Calculated properties

Task: estimate the DFT (PBEsol) result for a (100)-oriented tetragonal Tm2Pd2In surface (space group P4/mbm) (3.8 Å thick film) (remark: doubtful).
Answer: electronic density of states near the Fermi level (within about 0.2 eV) 4.303 states/eV per atom

Task: estimate the HSE06 hybrid DFT result for Al substituting for Pt (site 1 of 2) in RuRh7Pt4 (space group P-3m1) (25% Al).
Answer: electronic density of states near the Fermi level (within about 0.4 eV) 0.831 states/eV per atom

Task: estimate the r2SCAN meta-GGA result for HfNiAl5 (space group P4/mmm).
Answer: unit cell dimension a 4.098 angstrom and unit cell dimension c 6.634 angstrom

Q: What does r2SCAN meta-GGA give for a neutral yttrium interstitial in tetragonal Y3Au2Ga (space group P4/mmm) (24-site supercell)?
A: The electronic density of states near the Fermi level (within about 0.4 eV) is 0.551 states/eV per atom.

Task: estimate the DFT (PBEsol) result for a (010)-oriented orthorhombic ordered Hf0.2Ti0.8N surface (space group Immm) (8.6 Å thick film) (remark: doubtful).
Answer: electronic density of states near the Fermi level (within about 0.2 eV) 0.554 states/eV per atom

Task: estimate the HSE06 hybrid DFT result for a (010)-oriented orthorhombic Sc7Co2Se2 surface (space group Imm2) (6.9 Å thick film).
Answer: work function Φ 3.83 eV

Task: estimate the HSEsol result for a (100)-oriented tetragonal ordered Cd0.4Hg0.4Zn0.2Te surface (space group I-4m2) (9.1 Å thick film).
Answer: computed energy gap 1.57 eV

Task: estimate the r2SCAN meta-GGA result for a neutral H interstitial in La2Pd3AlSi4 (space group P-4m2) (40-atom cell).
Answer: largest displacement of a host atom 0.074 angstrom